{"compound": "NaCePuCl6 (sodium cerium plutonium chloride)", "space_group": "P4_2nm", "method": "r2SCAN+U", "atomic volume [Å³/atom]": 31.3}
{"compound": "Ag2 B2 S1 Se3", "space_group": "C2", "method": "r2SCAN", "conduction-band effective mass [mₑ]": 0.33}